Computed values

Formula & Space group & Theory & Result \\
\hline
Ca3Au2Al9 & Immm & DFT (r2SCAN) & ΔHf -0.41 eV per atom \\
Tm₄Ni₂InGe₄ & C2/m & DFT (r2SCAN) & Vzz at the Ni nucleus -2.53 ×10²¹ V/m²; Ni quadrupolar asymmetry parameter ηQ 0.55; magnitude of the Ni quadrupole coupling constant 9.91 MHz; frequency of the uppermost Ni NQR line 5.19 MHz; Vzz at the In nucleus -7.21 ×10²¹ V/m²; In quadrupolar asymmetry parameter ηQ 0.40 \\